First-principles data

Task: estimate the ωB97M-V/SMD//B3LYP-D4 result for the process CH3C(O)OOH + GeH(OH)(GeH3)2 → CH3COOH + GeH(OH)(GeH3)(OGeH3) in the aqueous phase (pure water as a continuum only, non-dissociated solutes at 1 mol/L) (remark: checked against only a few measurements).
Answer: ΔG at 25 °C -371.0 kJ mol⁻¹ and electronic energy change of the reaction -377.9 kJ mol⁻¹

Q: What does r2SCAN-D4/SMD//B3LYP-D4 give for the process H2O2 + SiH2(OH)(SiH2PH2) → H2O + SiH2(OH)(OSiH2PH2) in the aqueous phase (pure water as a continuum only, non-dissociated solutes at 1 mol/L) (remark: checked against only a few measurements)?
A: The ΔG at 25 °C is -523.2 kJ mol⁻¹.

Q: What does ωB97M-V/C-PCM//B3LYP-D4 give for the aqueous reaction NH2OH + Si2H6 → SiH3(ONH2) + SiH4 (undissociated molecules at 1 mol/L in pure water, no explicit solvent) (remark: checked against only a few measurements)?
A: The ΔG at 25 °C is -75.5 kJ mol⁻¹.

Q: What does ωB97M-V/SMD//B3LYP-D4 give for the process HF + SiF2(OSiH3)2 → SiF3(OSiH3) + SiH3(OH) in the aqueous phase (pure water as a continuum only, non-dissociated solutes at 1 mol/L) (remark: checked against only a few measurements; the continuum hydrates HF too weakly)?
A: The ΔG at 25 °C is -13.7 kJ mol⁻¹ and the electronic energy change of the reaction is -11.5 kJ mol⁻¹.

Task: estimate the PBE0-D3(BJ)/SMD//B3LYP-D4 result for the aqueous reaction Si(NH2)(OSiH3)2(NHSiH3) + H2O → SiH3(NH2) + Si(OH)(NH2)(OSiH3)2 (undissociated molecules at 1 mol/L in pure water, no explicit solvent) (remark: checked against only a few measurements).
Answer: ΔG at 25 °C -29.7 kJ mol⁻¹

Task: estimate the ωB97M-V/C-PCM//B3LYP-D4 result for the process HCl + Si(OH)3(OSiF3) → SiF3Cl + Si(OH)4 in the aqueous phase (pure water as a continuum only, non-dissociated solutes at 1 mol/L) (remark: checked against only a few measurements).
Answer: ΔG at 25 °C 37.7 kJ mol⁻¹

Task: estimate the ωB97M-V/C-PCM//B3LYP-D4 result for the formation of In(OH)3(H2O) and ZnCl(OH)(H2O)2 from HCl and Zn(OH)(OIn(OH)2(H2O))(H2O)2 in aqueous solution (pure water as a continuum only, non-dissociated solutes at 1 mol/L) (remark: checked against only a few measurements).
Answer: ΔG at 25 °C -30.4 kJ mol⁻¹

Task: estimate the ωB97M-V/SMD//B3LYP-D4 result for the process H2O + Si(GeH3)2(OSiH3)2 → Si(OH)(GeH3)(OSiH3)2 + GeH4 in the aqueous phase (pure water as a continuum only, non-dissociated solutes at 1 mol/L) (remark: checked against only a few measurements).
Answer: ΔG at 25 °C -111.1 kJ mol⁻¹ and electronic energy change of the reaction -94.6 kJ mol⁻¹

Task: estimate the ωB97M-V/C-PCM//B3LYP-D4 result for the solution-phase reaction H3PO4 + SiBr(SiH3)3 → HBr + Si(SiH3)3(OP(O)(OH)2) with water as the solvent (pure water as a continuum only, non-dissociated solutes at 1 mol/L) (remark: checked against only a few measurements).
Answer: ΔG at 25 °C 22.3 kJ mol⁻¹

Task: estimate the DLPNO-CCSD(T)/CBS//B3LYP-D4 plus ωB97M-V/SMD solvation result for the aqueous reaction NH2OH + GeH2(GeH3)2 → GeH(GeH3)2(ONH2) + H2 (undissociated molecules at 1 mol/L in pure water, no explicit solvent) (remark: checked against only a few measurements).
Answer: ΔG at 25 °C 11.0 kJ mol⁻¹

Q: What does PBE0-D3(BJ)/SMD//B3LYP-D4 give for HF + Sn(OH)3(OGa(OH)2(H2O)) → GaF(OH)2(H2O) + Sn(OH)4 (in water) (pure water as a continuum only, non-dissociated solutes at 1 mol/L) (remark: checked against only a few measurements; the continuum hydrates HF too weakly)?
A: The ΔG at 25 °C is -39.5 kJ mol⁻¹.

Task: estimate the ωB97M-V/SMD//B3LYP-D4 result for the process CH3C(O)OOH + Ge(OH)2(SiH3)2 → CH3COOH + Ge(OH)2(SiH3)(OSiH3) in the aqueous phase (pure water as a continuum only, non-dissociated solutes at 1 mol/L) (remark: checked against only a few measurements).
Answer: ΔG at 25 °C -459.9 kJ mol⁻¹ and electronic energy change of the reaction -467.0 kJ mol⁻¹

Q: What does r2SCAN-D4/SMD//B3LYP-D4 give for the aqueous reaction HOOCCOOH + Zn(OH)(OGa(OH)2(H2O))(H2O)2 → Ga(OH)2(OC(O)(C(O)(OH)))(H2O) + Zn(OH)2(H2O)2 (pure water as a continuum only, non-dissociated solutes at 1 mol/L) (remark: checked against only a few measurements)?
A: The ΔG at 25 °C is 44.5 kJ mol⁻¹.

Q: What does ωB97M-V/C-PCM//B3LYP-D4 give for the process HF + SiF3(OSiH3) → SiF4 + SiH3(OH) in the aqueous phase (pure water as a continuum only, non-dissociated solutes at 1 mol/L) (remark: checked against only a few measurements)?
A: The ΔG at 25 °C is -7.1 kJ mol⁻¹.

Task: estimate the DLPNO-CCSD(T)/CBS//B3LYP-D4 plus ωB97M-V/SMD solvation result for the process H2O + SiH(OH)3 → Si(OH)4 + H2 in the aqueous phase (pure water as a continuum only, non-dissociated solutes at 1 mol/L) (remark: checked against only a few measurements).
Answer: ΔG at 25 °C -87.6 kJ mol⁻¹

Task: estimate the PBE0-D3(BJ)/SMD//B3LYP-D4 result for the aqueous reaction H3PO4 + In(OH)2(OInF(OH)(H2O))(H2O) → P(O)(OH)2(OInF(OH)(H2O)) + In(OH)3(H2O) (pure water as a continuum only, non-dissociated solutes at 1 mol/L) (remark: checked against only a few measurements).
Answer: ΔG at 25 °C -5.6 kJ mol⁻¹

Q: What does r2SCAN-D4/SMD//B3LYP-D4 give for the process H2O + GeH(OH)2(SiH3) → H2 + Ge(OH)3(SiH3) in the aqueous phase (pure water as a continuum only, non-dissociated solutes at 1 mol/L) (remark: checked against only a few measurements)?
A: The ΔG at 25 °C is -32.7 kJ mol⁻¹.

Q: What does ωB97M-V/SMD//B3LYP-D4 give for the transformation of Sn(OH)3(OSn(OH)3) into Sn(OH)3(OS(O)2(OH)) by aqueous H2SO4 with release of Sn(OH)4 (pure water as a continuum only, non-dissociated solutes at 1 mol/L) (remark: checked against only a few measurements)?
A: The ΔG at 25 °C is -23.0 kJ mol⁻¹ and the electronic energy change of the reaction is -12.0 kJ mol⁻¹.

Q: What does ωB97M-V/C-PCM//B3LYP-D4 give for the aqueous reaction H2O2 + [Si(OH)3(OIn(OH)3)]⁻ → [In(OH)3(OOH)]⁻ + Si(OH)4 (pure water as a continuum only, non-dissociated solutes at 1 mol/L) (remark: checked against only a few measurements)?
A: The ΔG at 25 °C is 26.7 kJ mol⁻¹.

Task: estimate the DLPNO-CCSD(T)/CBS//B3LYP-D4 plus ωB97M-V/SMD solvation result for the aqueous reaction H2SO4 + Al(OH)2(NHAl(OH)2(H2O))(H2O) → S(O)2(OH)(OAl(OH)2(H2O)) + Al(OH)2(NH2)(H2O) (pure water as a continuum only, non-dissociated solutes at 1 mol/L) (remark: checked against only a few measurements).
Answer: ΔG at 25 °C -93.6 kJ mol⁻¹

Q: What does DLPNO-CCSD(T)/CBS//B3LYP-D4 plus ωB97M-V/SMD solvation give for the transformation of Ge(OH)3(OGe(OH)3) into S(O)2(OH)(OGe(OH)3) by aqueous H2SO4 with Ge(OH)4 as the by-product (pure water as a continuum only, non-dissociated solutes at 1 mol/L) (remark: checked against only a few measurements)?
A: The ΔG at 25 °C is -1.0 kJ mol⁻¹.

Q: What does PBE0-D3(BJ)/SMD//B3LYP-D4 give for H2O + Ti(OH)3(OTiF(OH)2) → TiF(OH)3 + Ti(OH)4 (in water) (pure water as a continuum only, non-dissociated solutes at 1 mol/L) (remark: checked against only a few measurements)?
A: The ΔG at 25 °C is 10.3 kJ mol⁻¹.

Q: What does DLPNO-CCSD(T)/CBS//B3LYP-D4 plus ωB97M-V/SMD solvation give for the aqueous reaction HF + Ge(SiH3)4 → GeF(SiH3)3 + SiH4 (undissociated molecules at 1 mol/L in pure water, no explicit solvent) (remark: checked against only a few measurements; the continuum hydrates HF too weakly)?
A: The ΔG at 25 °C is -1.6 kJ mol⁻¹.

Q: What does PBE0-D3(BJ)/SMD//B3LYP-D4 give for the aqueous reaction H3PO4 + Y(OH)2(OY(OH)2(H2O))(H2O) → Y(OH)2(OP(O)(OH)2)(H2O) + Y(OH)3(H2O) (pure water as a continuum only, non-dissociated solutes at 1 mol/L) (remark: checked against only a few measurements)?
A: The ΔG at 25 °C is -32.4 kJ mol⁻¹.

Q: What does LC-ωPBE-D3(BJ)/SMD//B3LYP-D4 give for the process NH2OH + Si(OH)(NH2)2(NHSiH3) → Si(OH)(NH2)2(ONH2) + SiH3(NH2) in the aqueous phase (pure water as a continuum only, non-dissociated solutes at 1 mol/L) (remark: checked against only a few measurements)?
A: The ΔG at 25 °C is -21.7 kJ mol⁻¹.

Task: estimate the ωB97M-V/SMD//B3LYP-D4 result for the solution-phase reaction Si(NH2)2(SiH3)(NHSiH3) + H3PO4 → SiH3(NH2) + Si(NH2)2(SiH3)(OP(O)(OH)2) with water as the solvent (pure water as a continuum only, non-dissociated solutes at 1 mol/L) (remark: checked against only a few measurements).
Answer: ΔG at 25 °C -61.3 kJ mol⁻¹ and electronic energy change of the reaction -74.2 kJ mol⁻¹

Q: What does ωB97M-V/C-PCM//B3LYP-D4 give for the process HF + GeCl(OH)2(OGeH3) → GeH3(OH) + GeFCl(OH)2 in the aqueous phase (pure water as a continuum only, non-dissociated solutes at 1 mol/L) (remark: checked against only a few measurements)?
A: The ΔG at 25 °C is -14.1 kJ mol⁻¹.

Q: What does DLPNO-CCSD(T)/CBS//B3LYP-D4 plus ωB97M-V/SMD solvation give for the aqueous reaction HF + H10OSi5 (SMILES O[SiH]1[SiH2][SiH2][SiH2][SiH2]1) → SiHF(OH)(SiH2SiH2SiH2SiH3) (pure water as a continuum only, non-dissociated solutes at 1 mol/L) (remark: checked against only a few measurements; the continuum hydrates HF too weakly)?
A: The ΔG at 25 °C is -115.8 kJ mol⁻¹.

Q: What does PBE0-D3(BJ)/SMD//B3LYP-D4 give for the process H2O + SiF(OH)2(NHSiH3) → SiH3(NH2) + SiF(OH)3 in the aqueous phase (pure water as a continuum only, non-dissociated solutes at 1 mol/L) (remark: checked against only a few measurements)?
A: The ΔG at 25 °C is -33.5 kJ mol⁻¹.

Q: What does LC-ωPBE-D3(BJ)/SMD//B3LYP-D4 give for the process H2O + SiF2(OH)(CH2SiH3) → SiH3(CH3) + SiF2(OH)2 in the aqueous phase (pure water as a continuum only, non-dissociated solutes at 1 mol/L) (remark: checked against only a few measurements)?
A: The ΔG at 25 °C is -82.4 kJ mol⁻¹.

Task: estimate the PBE0-D3(BJ)/SMD//B3LYP-D4 result for the formation of In(OH)2(NH2)(H2O) and InF2(OH)(H2O) from HF and In(OH)2(NHInF(OH)(H2O))(H2O) in aqueous solution (pure water as a continuum only, non-dissociated solutes at 1 mol/L) (remark: checked against only a few measurements; the continuum hydrates HF too weakly).
Answer: ΔG at 25 °C -21.8 kJ mol⁻¹

Task: estimate the DLPNO-CCSD(T)/CBS//B3LYP-D4 plus ωB97M-V/SMD solvation result for the process H2O + Si(SiH3)2(OSiH3)2 → Si(OH)(SiH3)(OSiH3)2 + SiH4 in the aqueous phase (pure water as a continuum only, non-dissociated solutes at 1 mol/L) (remark: checked against only a few measurements).
Answer: ΔG at 25 °C -123.1 kJ mol⁻¹